Calculated properties

According to r2SCAN+rVV10, the reaction MoCl5 → MoCl4* + Cl* at a full inhibitor layer of butanoic acid (bound by nPrCOOH → C4H7O* + O* + ½ H2; 3.9 per nm²) on clean Mo(110) (1.54 nm² supercell) (remark: not checked against measurements; other bonds change too; the inhibitors move aside, over an unknown barrier) has a reaction energy (from the separated reactants to the adsorbed products) of -1.90 eV.
According to r2SCAN+rVV10//rev-vdW-DF2, the reaction HMe-amd* → Me-amd* + H* on Si-terminated NiSi2(111) (HMe-amd: N,N'-dimethylacetamidine, Me-amd: N,N'-dimethylacetamidinate) (remark: not checked against measurements) has a reaction energy (each species adsorbed separately) of -0.45 eV.
At the optB88-vdW//rev-vdW-DF2 level, the reaction Ir(acac)3* → Ir(CH3C(O)CC(CH3)O)(acac)2* + H* on Ir(111) precovered with 23.6 B per nm² (1.61 nm² cell, acac: acetylacetonate) (remark: this method puts whole depositions too far uphill; the surface itself rearranges; the layer rearranges into a higher form than its reference, and a lower one may exist; the search may have missed a lower arrangement of the layer) shows a reaction energy (each species adsorbed separately) of -3.14 eV.
According to r2SCAN+rVV10, the reaction MoCp2H2 → C10H11Mo* + H* (by C-H scission; MoCp2H2 = bis(cyclopentadienyl)dihydridomolybdenum) at a full inhibitor layer of (dimethylamino)trimethylsilane (bound by SiMe3(NMe2) → SiC5H14N* + ½ H2; 2.0 per nm²) on bare W(110) (1.48 nm² cell) (remark: not checked against measurements; other bonds change too; the inhibitors move aside, over an unknown barrier) has a reaction energy (from the separated reactants to the adsorbed products) of -3.31 eV.
According to rev-vdW-DF2, CH₃* + SiCl* formation from SiClCH₃* on the (210) plane of TiSi with a terminating Si layer (unit cell edges b < c < a) (remark: not checked against measurements) has a reaction energy (each species adsorbed separately) of 0.66 eV.
At the rev-vdW-DF2 level, the elementary step Mo(NH)Br₄* → Mo(NH)Br₃* + Br* on β-Mo₂N(001) (Mo/N termination) (remark: this method puts whole depositions too far uphill; the program warned about an electronic state) shows a reaction energy (each species adsorbed separately) of -0.90 eV.
According to rev-vdW-DF2//r2SCAN+rVV10, the reaction O-H* + Ru(EtCp)2 → O-Ru(EtCp)* + EtCpH (Ru(EtCp)2 = bis(ethylcyclopentadienyl)ruthenium) at a full inhibitor layer of HCOOH (bound by HCOOH + OH* → CHO2* + H2O; 4.1 per nm²), less one molecule per cell, on a-SiO₂ with a surface OH coverage of 4.1 per nm² (1.45 nm² supercell) (remark: not checked against measurements; one patch of a glass that a learned potential made; the slab has a lower form) has a reaction energy (from the separated reactants to the adsorbed products) of 1.42 eV and a reaction energy (from the separated reactants to the separated products) of 1.58 eV.
According to rev-vdW-DF2 on r2SCAN+rVV10 geometries, the reaction Si-F + HBr → Si-Br + HF of one molecule with one Si-F bond in fluorosilicate glass (SiOF) with 7% F (modelled as Si36F8O68) (lowest found in a search over such bonds) (remark: the same calculation in r2SCAN+rVV10 missed its lab check on reaction energies; the glass is a bond-switching model) has a reaction energy (from the free gas and the empty glass, with the by-product removed to the gas, negative if favourable) of 0.39 eV.
According to r2SCAN+rVV10, the reaction [C8H17S]* + MoO2Cl2 → Cl* + [C8H17S]MoO2Cl at a full inhibitor layer of 1-octanethiol (bound by OctSH + OH* → C8H17S* + H2O; 4.5 per nm²) on a-Al₂O₃ with a surface OH coverage of 7.2 per nm² (1.11 nm² supercell) (remark: not checked against measurements; one patch of a glass that a learned potential made; the slab has a lower form) has a reaction energy (from the separated reactants to the adsorbed products) of -0.94 eV and a reaction energy (from the separated reactants to the separated products) of 0.26 eV.
At the r2SCAN+rVV10//rev-vdW-DF2 level, the surface reaction PF₂O_ads → PF₂_ads + O_ads on single-crystal Rh(211) (remark: not checked against measurements; the slab's lower magnetic state isn't used) shows a reaction energy (each species adsorbed separately) of 0.50 eV.
According to optB88-vdW//rev-vdW-DF2, the surface reaction CNH(ads) → CN(ads) + H(ads) on ScSi(010) with mixed Sc/Si termination (c < a < b) (remark: not checked against measurements; the program warned about an electronic state) has a reaction energy (each species adsorbed separately) of -0.70 eV.
According to optB88-vdW//rev-vdW-DF2, the reaction Al(acac)(CH3)* → Al(acac)* + CH3* on Cu(111) (acac: acetylacetonate) (remark: this method puts whole depositions too far uphill) has a reaction energy (each species adsorbed separately) of 0.94 eV.
At the optB88-vdW//rev-vdW-DF2 level, the reaction cyclo[CH(CH2CH3)CH2CH2CH2CH2]* → cyclo[C(CH2CH3)CH2CH2CH2CH2]* + H* on Ru(10-15) (remark: not checked against measurements) shows a reaction energy (each species adsorbed separately) of -0.28 eV.
According to r2SCAN+rVV10//rev-vdW-DF2, the reaction CH2OH* → HCHO* + H* on Si-terminated NbSi2(10-12) (remark: not checked against measurements; the surface itself rearranges) has a reaction energy (each species adsorbed separately) of -0.69 eV.
According to r2SCAN+rVV10, the reaction Ru(tmm)(CO)3 → Ru(tmm)(CO)2* + CO (Ru(tmm)(CO)3 = tricarbonyl(trimethylenemethane)ruthenium) at a full inhibitor layer of (dimethylamino)trimethylsilane (bound by SiMe3(NMe2) + H* → SiC3H9* + C2H7N; 2.7 per nm²), less one molecule per cell, on amorphous MoO3 with 4.1 OH per nm² (a model of molybdenum's native oxide) (1.46 nm² cell) (remark: not checked against measurements; one patch of a glass that a learned potential made) has a reaction energy (from the separated reactants to the adsorbed products) of 0.47 eV and a reaction energy (from the separated reactants to the separated products) of 0.63 eV.
According to RPBE//r2SCAN+rVV10, the etch step *CoF + *F → CoF2(g) (the Co is an adatom, and takes F from the terrace) on Co(0001) whose terrace holds 4.8 F atoms per nm² (0.84 nm² surface cell) (remark: not checked against measurements; the initial surface has a lower form; the open-shell product is less sure) has a reaction energy (to the separated products) of 1.58 eV.
At the optB88-vdW//rev-vdW-DF2 level, the surface reaction Si₃H₈* + Cl* → SiH₃SiH₂SiH₂* + HCl* on the Si-terminated TaSi₂(101̄2) surface (remark: not checked against measurements) shows a reaction energy (each species adsorbed separately) of 0.57 eV.
According to rev-vdW-DF2, the reaction Al(acac)Cl* → AlCl* + acac* on Al/Ir-terminated IrAl(110) (acac: acetylacetonate) (remark: this method puts whole depositions too far uphill) has a reaction energy (each species adsorbed separately) of 0.90 eV.
According to RPBE//rev-vdW-DF2, the elementary step SiH₃Cl* → SiH₂Cl* + H* on the Ni-terminated (100) surface of δ-Ni₂Si (axes b < a < c) (remark: not checked against measurements) has a reaction energy (each species adsorbed separately) of -0.37 eV.
According to r2SCAN on r2SCAN+rVV10 geometries, the reaction Hf-O + CH3OH → Hf-OCH3 + H-O of one molecule with one Hf-O bond in a-HfO₂ (one typical site with d(Hf–O) = 2.12 Å, CN(attacked Hf) = 6 O, CN(leaving O) = 4 Hf, ∠Hf–O–Hf = 89°, 102° and 137° to this bond) (remark: the same calculation in r2SCAN+rVV10 missed its lab check on reaction energies; a learned potential made the glass; other bonds change too; the search is unsure in glasses with a metal; the molecule falls apart with no barrier) has a reaction energy (from the free gas and the empty glass, negative if favourable) of 3.95 eV.
At the r2SCAN+rVV10 level, the reaction Si-N + H2 → Si-H + H-N of one molecule with one Si-N bond in a-Si₂N₂O (mean of representative bonds, n = 3) (remark: this method missed its lab check on reaction energies; a learned potential made the glass; at some sites the attacked bond doesn't fully break) shows a reaction energy (from the free gas and the empty glass, negative if favourable) of 1.85 eV.
According to r2SCAN+rVV10//rev-vdW-DF2, Al(C₂H₅)₂F* → Al(C₂H₅)F* + C₂H₅* on Al/Rh-terminated RhAl(110) (remark: this method puts whole depositions too far uphill) has a reaction energy (each species adsorbed separately) of 0.00 eV.
According to r2SCAN+rVV10//rev-vdW-DF2, the reaction CH3N(CH2)CH2* → CH3NCH2* + CH2* on Al/Sc-terminated Al3Sc(111) (remark: not checked against measurements) has a reaction energy (each species adsorbed separately) of -0.99 eV.
According to ωB97M-V//r2SCAN+rVV10, the reaction Si-H* + aniline → Si-NHPh* + H2 on 4H-SiC(0001), with one H on each top Si atom (0.98 nm² cell) (remark: not checked against measurements; on the hexagonally stacked one of this polytype's two terraces) has a reaction energy (from the separated reactants to the adsorbed products) of -0.48 eV, a reaction energy (from the separated reactants to the separated products) of -0.41 eV and a desorption energy of the gaseous product of 0.06 eV.